First-principles data

Within r2SCAN, a Si DB (SiO2≡Si•) near the SiO2/strained Si0.75Ge0.25(110) interface (Si0.75Ge0.25 lattice-matched to Si) (1.4 Å into the amorphous SiO2 from interface 1, total charge 0, reaction: Si-H + H2O → Si-OH + H2) (remark: one path at one site in one model; the products have a lower arrangement; not checked against measurements) is found to have a product-state energy referenced to the isolated neutral passivated defect and gaseous H2O of -0.50 eV. Within r²SCAN+rVV10, germanium dangling bond with two Ge neighbors and one O neighbor, near the interface between Ge(001) and GeO2 (0.9 Å into the Ge from interface 1, total charge 0, reaction: Ge-H + H2O → Ge-OH + H2) (remark: one path at one site in one model; an end point may not be fully relaxed; the products have a lower arrangement; not checked against measurements) is found to have a product-state energy referenced to the isolated neutral passivated defect and gaseous H2O of 0.41 eV. Within HISS, a near-interface Si dangling-bond defect backed by one Si and two O in SiO2 on Si(110) (1.4 Å into the amorphous SiO2 from interface 1, total charge 0, reaction: Si-H + H2O → Si-OH + H2) (remark: one path at one site in one model; the products have a lower arrangement; not checked against measurements) is found to have a product-state energy referenced to the isolated neutral passivated defect and gaseous H2O of -0.39 eV.